Calculated properties

compound & system & functional & remark & result \\
\hline
reaction Rh(cod)* + O* → Rh* + cyclo[CH(O)CH2CH2CHCHCH2CH2CH]* on Rh(111) & cod: 1,5-cyclooctadiene & rev-vdW-DF2 & this method missed its lab check; a much lower path may exist; only an estimate, as no saddle converged & barrier height from the separately adsorbed reactants 2.49 eV \\
gas-phase reaction MoI3 + NH3 → MoI2(NH2) + HI & - & transition-state theory on PBE0-D3(BJ) & not checked against measurements; the barrier from the reactants' complex may be much higher & log10(k$_{obs}$/s⁻¹) under pseudo-first-order conditions, 100 Pa co-reactant, 200 °C -3.8; log10(k$_{obs}$/s⁻¹) under pseudo-first-order conditions, 100 Pa co-reactant, 300 °C -2.5; log10(k$_{obs}$/s⁻¹) under pseudo-first-order conditions, 100 Pa co-reactant, 400 °C -1.6 \\
amorphous In-Zn oxide (In:Zn = 1:3) & O atom (bonded to 4 Zn; 3.04 Å from the defect) at an O vacancy (charge +2; the missing O was bonded to 2 In and 1 Zn; nearest metals In at 2.3 Å, Zn at 2.3 Å, In at 2.7 Å, Zn at 2.8 Å and Zn at 2.9 Å) & LAK on r2SCAN geometries & such values missed their lab check; a learned potential made the glass; the sign means little, as η is near 1 & ¹⁷O NMR quadrupolar coupling parameter C_Q 3.00 MHz \\
zero-bias MIM junction of FE Hf$_{0.5}$Zr$_{0.5}$O$_2$(111) (Pca2_1) with Ru(0001) on both sides & 6 cation planes thick, ordered alloy, hcp Ru strained to fit the film, abrupt single-domain model, polarization counted from cubic fluorite, with 1/2 O added and 1/2 H added for each outermost cation at its top interface, polarized away from the top interface & r2SCAN+rVV10 & not checked against measurements; includes any change in the interface's reconstruction & energy change from the stoichiometric interface (relative to O2 and H2 at 0 K, uncorrected) -2.75 eV per OH added \\
H-terminated Si(001)-(2×1) stepped surface whose SB step edges are rebonded & reaction PH3(g) + H* → PH2* + H2(g) (exchange with a surface group; the two bonds swap partners) at a surface Si atom that is rebonded to a step, 4.73 nm² supercell & transition-state theory on HSE06-D3(BJ)//r2SCAN+rVV10 & not checked against measurements & log10 k (s⁻¹) for barrier crossing from the adsorbed state, 800 °C 2.2 \\
hexagonal La$_2$O$_3$ & V$_{\mathrm{O}}$ defect, O site surrounded by 6 La atoms averaging 2.73 Å away, m$_{tot}$(q = 0) = 0 μB, m$_{tot}$(q = -1) = 1 μB & HISS & one charge is never the lowest (negative U); the host also self-traps holes; such values missed their lab check & vertical optical emission energy, defect to valence band, charge -1 before capture 4.68 eV \\
electron-induced heterolytic cleavage SiHCl$_2$Br → SiCl$_2$Br⁺ + H⁻ in the gas phase & - & ωB97M-V//ωB97X-D3(BJ) & not checked against measurements & 0 K thermochemical limit for the reaction 10.78 eV \\
an O vacancy in a stack of amorphous Al2O3 between W(110) electrodes with 6.2 more O per nm² & 3.6 Å from the electrode's outer plane at interface 2, in the amorphous Al2O3, at a site bonded to 3 Al, 8.8×10¹³ per cm² & HSE06 & one site in one model; only metastable here & number of electrons transferred from the defect to the electrode (Bader) 0.02; shortest Al···Al distance across the vacancy site 2.71 angstrom \\
amorphous oxide with a metal composition of In:Ga:Zn = 1:1:2 & Ga atom (bonded to 5 O; 3.65 Å from the defect) at interstitial H (charge -1; as a hydroxyl; nearest metals Zn at 2.4 Å, Zn at 2.4 Å, Zn at 2.5 Å, Ga at 2.8 Å and In at 3.0 Å) & HSE06 on r2SCAN geometries & such values missed their lab check; a learned potential made the glass; it may ionize in a larger cell; metals trap two of the electrons, and in HSE06 such forms are almost never as stable as charge +1 & NQCC C_Q for Ga-71 -17.7 MHz \\
In + Te system (two neutral atoms in free space) & positive sign corresponds to δ+ on Te, lowest electronic state obtained & scalar-relativistic r2SCAN & - & dipole moment with the atoms 0.35 Å apart -0.69 D; dipole moment with the atoms 0.4 Å apart -0.83 D; dipole moment with the atoms 0.45 Å apart -0.86 D; dipole moment with the atoms 0.5 Å apart -0.67 D; dipole moment with the atoms 0.6 Å apart -1.03 D; dipole moment with the atoms 0.7 Å apart 1.20 D \\
hexagonal GaN & B$_{\mathrm{Ga}}$-F$_{\mathrm{N}}$, charge +2, Cs symmetry, local vibrational mode: the 5th highest of 9, mostly of atoms other than the defect's B and F, in a phonon gap & r2SCAN & its lab check passed, but had no case like this & harmonic frequency 490 cm⁻¹; harmonic vibrational frequency with one ¹⁴N atom 1.53 Å from the defect's B replaced by ¹⁵N 482 cm⁻¹ \\
gaseous Nb2Cl10 & from the crystal with space group C2/m, 3 formula units per primitive cell & rev-vdW-DF2 & - & electric dipole moment 0.00 D; harmonic frequency of the softest vibrational mode 38 cm⁻¹; average Nb–Cl bond length 2.386 angstrom \\